Ga3PAs2 in Imm2, orthorhombic | DFT (LDA) | E_form -0.35 eV/atom
Al2YLuO6 in R32, rhombohedral | DFT-r2SCAN (remark: doubtful: it includes the strain energy of another functional's geometry) | E_form -3.68 eV/atom
NaCl-type SnSe | DFT (LDA) | E_form -0.39 eV/atom [experiment: SnSe (Pnma): formation enthalpy = -88.7 kJ/mol (298.15 K)]
AlGa2B3N6 in Amm2, orthorhombic | PET-MAD-S 1.6+D3(BJ) (machine-learned potential) | E_form -0.67 eV/atom
ZrSiC2 in P3m1, trigonal, 12% unlike-species pairs, P3m1 ordering | DFT-PBEsol | E_form -0.07 eV/atom
Ti2ScNaO6 in I-42m, tetragonal | SevenNet-l3i5 (machine-learned potential) | E_form -2.89 eV/atom
SnNa4O4 in P-1, triclinic | MACE-MPA-0 (machine-learned potential) | E_form -1.69 eV/atom
NiCoTaSi2 in I-4m2, tetragonal | PET-OMat-S (machine-learned potential) | E_form -0.49 eV/atom
ScGe2TaO6 in Fm-3m, cubic | DFT-PBEsol | E_form -2.06 eV/atom
GaAl2NP2 in P3m1, trigonal | PBE+D3(BJ) (remark: doubtful: it includes the strain energy of another functional's geometry) | E_form -0.42 eV/atom
GaScO3 in Cm, monoclinic | DFT-PBEsol | E_form -2.69 eV/atom
Pd4Cu5Sn3 in P3m1 | DFT-PBEsol | E_form -0.27 eV/atom
AlSc3N4 in Imm2, orthorhombic | PET-OMat-S (machine-learned potential) | E_form -1.66 eV/atom
InScN2 in R-3m, rhombohedral | r2SCAN+rVV10 (remark: doubtful: it includes the strain energy of another functional's geometry) | E_form -1.14 eV/atom
Ni4SiGe3 in Pm, monoclinic | revPBE (remark: doubtful: it includes the strain energy of another functional's geometry) | E_form -0.31 eV/atom
NbCrAs2Cl2 in P-6m2, hexagonal | DFT-r2SCAN (remark: doubtful: it includes the strain energy of another functional's geometry) | E_form -0.45 eV/atom
NbZrBa2O6 in Fm-3m, cubic | DFT (LDA) (remark: doubtful: it includes the strain energy of another functional's geometry) | E_form -3.46 eV/atom
Sn2CaSrO6 in Imm2, orthorhombic | DFT-PBEsol (remark: doubtful: it includes the strain energy of another functional's geometry) | E_form -2.32 eV/atom
Zn5LiO3F5 in R3m, rhombohedral | DFT-PBEsol | E_form -1.98 eV/atom
Ge2SbGaS5 in P3m1, trigonal | PET-OMat-S (machine-learned potential) (remark: doubtful: it includes the strain energy of another functional's geometry) | E_form -0.28 eV/atom
SnSi9 in I-4m2, tetragonal | DFT (LDA) (remark: doubtful: it includes the strain energy of another functional's geometry) | E_form 0.06 eV/atom
PbSi5N8 in Pm, monoclinic | PBE+D3(BJ) (remark: doubtful: it includes the strain energy of another functional's geometry) | E_form -0.70 eV/atom
Pt3TiSi4 in Pm, monoclinic | DFT-PBE | E_form -0.61 eV/atom
AlAgCl4 in P-42c, tetragonal | PBE+D3 (remark: doubtful: it includes the strain energy of another functional's geometry) | E_form -1.27 eV/atom